First-principles data

- amorphous InGaZnO4 of low density (5.53 g/cm³), Zn atom (bonded to 4 O at 1.92 to 2.25 Å), defect-free, quenched sample 6: DFT (r2SCAN) (remark: such values missed their lab check; a learned potential made the glass) nuclear quadrupole coupling constant C_Q of ⁶⁷Zn 29.0 MHz, electric field gradient asymmetry parameter 0.83
- amorphous InGaZnO_x (In/Ga/Zn molar ratio 1/3/6), Zn atom (bonded to 3 O; to 4 O without the defect; 1.87 Å from the defect) at an O vacancy (charge 0; the missing O was bonded to 1 Ga and 3 Zn; nearest metals Ga at 1.6 Å, Zn at 1.6 Å, Zn at 1.9 Å, Zn at 2.5 Å and Zn at 3.3 Å): HSE06 on r2SCAN geometries (remark: such values missed their lab check; a learned potential made the glass) nuclear quadrupole coupling constant C_Q of ⁶⁷Zn 20.2 MHz
- amorphous gallium-zinc oxide (1:5 Ga:Zn), Zn atom (bonded to 4 O; 3.13 Å from the defect) at interstitial H (charge -1; as a hydroxyl; nearest metals Zn at 2.3 Å, Zn at 2.4 Å, Ga at 2.5 Å, Zn at 2.5 Å and Zn at 2.6 Å): HSE06 on r2SCAN geometries (remark: such values missed their lab check; a learned potential made the glass; it may ionize in a larger cell; metals trap two of the electrons, and in HSE06 such forms are almost never as stable as charge +1; includes a lasting rearrangement of the glass) nuclear quadrupole coupling constant C_Q of ⁶⁷Zn 18.9 MHz
- amorphous InGaZnO_x (In/Ga/Zn molar ratio 1/1/4), Zn atom (bonded to 4 O and 1 H; to 5 O without the defect; 1.86 Å from the defect) at an O vacancy holding one H (charge +1; as H on metal; the missing O was bonded to 1 In and 3 Zn; nearest metals Zn at 1.9 Å, Zn at 1.9 Å, Zn at 1.9 Å, In at 2.4 Å and Zn at 3.4 Å): LAK on r2SCAN geometries (remark: such values missed their lab check; a learned potential made the glass) nuclear quadrupole coupling constant C_Q of ⁶⁷Zn 10.7 MHz
- amorphous In-Ga-Zn oxide (In:Ga:Zn = 5:1:6), Zn atom (bonded to 4 O; 3.29 Å from the defect) at interstitial H (charge +1; as a hydroxyl; nearest metals Zn at 2.5 Å, Zn at 2.6 Å, In at 2.7 Å, In at 3.0 Å and Zn at 3.3 Å): DFT (r2SCAN) (remark: such values missed their lab check; a learned potential made the glass; the sign means little, as η is near 1) nuclear quadrupole coupling constant C_Q of ⁶⁷Zn -26.4 MHz, electric field gradient asymmetry parameter 0.91
- amorphous In-Zn oxide (In:Zn = 1:3), Zn atom (bonded to 4 O; 3.09 Å from the defect) at an O vacancy holding one H (charge -1; as H on metal; the missing O was bonded to 1 In and 3 Zn; nearest metals In at 1.4 Å, Zn at 1.8 Å, Zn at 2.1 Å, Zn at 2.7 Å and Zn at 3.3 Å): HSE06 on r2SCAN geometries (remark: such values missed their lab check; a learned potential made the glass; it may ionize in a larger cell; metals trap two of the electrons, and in HSE06 such forms are almost never as stable as charge +1) nuclear quadrupole coupling constant C_Q of ⁶⁷Zn -27.1 MHz
- amorphous InGaZnO_x (In/Ga/Zn molar ratio 1/1/2), Zn atom (bonded to 4 O at 1.91 to 2.04 Å), sample 3, generated by quenching, no defect introduced: HSE06 on r2SCAN geometries (remark: such values missed their lab check; a learned potential made the glass) nuclear quadrupole coupling constant C_Q of ⁶⁷Zn 19.3 MHz
- amorphous gallium-zinc oxide (1:2 Ga:Zn), Zn atom (with a share of the trapped electrons; neighbours O at 1.94, 1.98 and 2.00 Å; nearest metal Zn at 2.50 Å; 1.76 Å from the defect) at an O vacancy holding one H (charge -1; as H on metal; the missing O was bonded to 4 Zn; nearest metals Zn at 1.6 Å, Zn at 1.8 Å, Zn at 1.9 Å, Zn at 2.1 Å and Zn at 2.9 Å): LAK on r2SCAN geometries (remark: such values missed their lab check; a learned potential made the glass; it may ionize in a larger cell; metals trap two of the electrons, and in HSE06 such forms are almost never as stable as charge +1) nuclear quadrupole coupling constant C_Q of ⁶⁷Zn 13.8 MHz, electric field gradient asymmetry parameter 0.48